{"compound": "La4Y2O9", "space_group": "R3", "method": "r²SCAN", "bulk modulus [GPa]": 127}
{"compound": "cubic Mn3RhN", "space_group": "Pm-3m", "method": "PBE+rVV10L", "volume [Å³/atom]": 10.5}